[PBEsol on HSE06 geometries] GeO2 on Ge(001), model's 4 Ge atoms bonded to three Ge and one O in the Ge in a stack (remark: atoms' shifts narrowly missed their lab check; one small model of the interface): avg. initial-state Ge 2p CLS vs. mean BE of interior Ge = 0.07 eV, minimum Ge 2p binding-energy shift in the initial-state approximation, referenced to the mean line inside the germanium = -0.07 eV, max initial-state ΔE_B(Ge 2p) relative to the mean E_B inside the Ge = 0.27 eV